Calculated properties

Compound & Case & Functional & Remark & Oxygen-17 isotropic hyperfine coupling (HFC) [MHz] & ¹⁷O hyperfine tensor eigenvalue closest to zero [MHz] & Intermediate-magnitude principal component of the oxygen-17 hyperfine interaction [MHz] & Largest-magnitude principal value of the ¹⁷O hyperfine tensor [MHz] \\
\hline
amorphous In-Ga-Zn oxide (In:Ga:Zn = 2:1:3) & O atom (neighbours Zn at 2.00 Å (which has 4 O), In at 2.07 Å (4 O), In at 2.28 Å (6 O), In at 2.37 Å (5 O); 3.18 Å from the defect) at an O vacancy with one H 2.9 Å away (charge 0; as H on metal; the missing O was bonded to 3 In; the metals nearest to the vacant site are In at 2.1 Å, In at 2.5 Å, In at 2.6 Å, Ga at 2.7 Å and Ga at 3.1 Å) & r²SCAN & not checked against measurements; a learned potential made the glass; the structure isn't a minimum in HSE06; it may ionize in a larger cell; this form is never the stable one in HSE06 & -72.6 & -64.2 & -64.4 & -89.3 \\
amorphous gallium zinc oxide with an atomic Ga:Zn ratio of 2:1 & O atom (neighbours Ga at 1.87 Å (which has 4 O), Ga at 1.93 Å (3 O), Zn at 2.09 Å (5 O), Zn at 2.16 Å (4 O); 2.83 Å from the defect) at an O vacancy (charge +1; the missing O was bonded to 2 Ga and 1 Zn; nearest metals Ga at 1.9 Å, Zn at 2.2 Å, Ga at 2.7 Å, Ga at 3.1 Å and Ga at 3.3 Å) & LAK on r²SCAN geometries & not checked against measurements; a learned potential made the glass; this form is never the stable one in HSE06 & -68.0 & -58.0 & -58.1 & -87.7 \\
amorphous InGaZnO$_4$ quenched at 3 K/ps & O atom (neighbours Ga at 1.79 Å (which has 3 O), In at 2.08 Å (5 O), In at 2.13 Å (6 O); 3.31 Å from the defect) at an O vacancy holding one H (charge 0; as H on metal; the missing O was bonded to 1 In, 1 Ga and 2 Zn; nearest metals Ga at 2.0 Å, In at 2.1 Å, Zn at 2.1 Å, Ga at 2.9 Å and Zn at 3.3 Å) & r²SCAN & not checked against measurements; a learned potential made the glass; this form is never the stable one in HSE06 & -31.5 & -21.3 & -21.5 & -51.7 \\
amorphous indium gallium zinc oxide with an atomic ratio of In:Ga:Zn = 1:4:1 & O atom (neighbours Ga at 1.89 Å (which has 4 O), Ga at 2.00 Å (5 O), Ga at 2.01 Å (4 O), In at 2.43 Å (6 O); 2.69 Å from the defect) at an O vacancy holding one H (charge 0; as H on metal; the missing O was bonded to 2 Ga; nearest metals Ga at 1.7 Å, Ga at 2.1 Å, Ga at 2.7 Å, Zn at 2.8 Å and Zn at 3.1 Å) & HSE06 on r²SCAN geometries & not checked against measurements; a learned potential made the glass; it may ionize in a larger cell; this form is never the stable one in HSE06 & -81.3 & -73.8 & -74.0 & -96.1 \\
In$_2$O$_3$ in the amorphous phase & O atom (neighbours In at 2.10 Å (which has 4 O), In at 2.14 Å (6 O), In at 2.17 Å (5 O), In at 2.52 Å (6 O); 2.51 Å from the defect) at an O vacancy with one H 3.3 Å away (charge 0; as H on metal; the missing O was bonded to 3 In; the metals nearest to the vacant site are In at 1.6 Å, In at 2.1 Å, In at 2.4 Å, In at 3.1 Å and In at 3.8 Å) & r²SCAN & not checked against measurements; a learned potential made the glass; this form is never the stable one in HSE06 & -63.4 & -52.6 & -52.8 & -84.8 \\